Formula  Symmetry  Method  net magnetization [μB/atom]
Ta27Se8S4  #12  DFT-r2SCAN  0.00
Lu7AgGe4O20  #2  DFT-r2SCAN  0.00
CaLaNiTaO6  P21  r²SCAN+U  0.00
CdIn39Bi39O  #6  r²SCAN+rVV10  0.00
BeGa2SnAs4  #82  DFT-r2SCAN  0.00
Ba4ScZr2TaO12  #139  DFT-r2SCAN  0.00
ZnInO(PO4)  #15  r²SCAN+rVV10  0.00
Mg8Ge3SiO16  #115  DFT-r2SCAN  0.00
Bi10MnTe7  #164  r²SCAN+U+rVV10  0.00
Ca2ZnGeO5  #62  DFT-r2SCAN  0.00
MgSi4C4O  #160  HSEsol  0.00
Zr2Cu2Zn15  #166  DFT-r2SCAN  0.00
SrMgTe2  #164  r²SCAN+rVV10  0.00
RbAcSiO4  #62  DFT-r2SCAN  0.00
LiIn5Se4S4  #216  r²SCAN+rVV10  0.00
Zr3P  #86  DFT-r2SCAN  0.00
Gd3BiO6  R-3  DFT-r2SCAN  0.00
Pb2InTe2Br  #71  r²SCAN+rVV10  0.00
MgZnAs2  #19  DFT-r2SCAN  0.00
Zr8Al5N4  #176  DFT-r2SCAN  0.00
CaNi3O6  #182  r²SCAN+U  0.00
Au8In7SnSe16  #81  HSEsol  0.00
Zr3Si4Se  #59  DFT-r2SCAN  0.00
RhZr2Te6  #164  DFT-r2SCAN  0.00